At the HSE06 level, Li16Fe8AlB7O32 in C2 shows a calculated band-gap energy of 4.29 eV.
At the r²SCANh level, Ca8Zn7SnO16 (calcium zinc tin oxide) in P1 (non-spin-polarized) shows a calculated band-gap energy of 1.95 eV.
According to r²SCANh, Ca5Sb2Te2 in Cmce has a calculated band-gap energy of 1.53 eV.
At the r²SCANh level, Ag40BiSb7S32 in Cm shows a calculated band-gap energy of 1.57 eV.
According to r²SCAN+U, CuNiMnO4 in P4322 has a calculated band-gap energy of 0.48 eV.
At the GW (G₀W₀@r²SCAN) level, Sr3TiO5 (strontium titanium oxide) in I4/mcm (start: r²SCAN) shows a calculated band-gap energy of 5.54 eV.
At the evGW0 level, AgHg2GaTe4 (silver mercury gallium telluride) in I-42m shows a calculated band-gap energy of 0.48 eV.
At the HSE06 level, TbBi2O4Cl in P4/mmm (remark: 4f levels left out) shows a calculated band-gap energy of 2.36 eV.